DFT results

* InNaO<sub>6</sub>Si<sub>2</sub> (C2/c): HSE calculated least direct gap 5.72 eV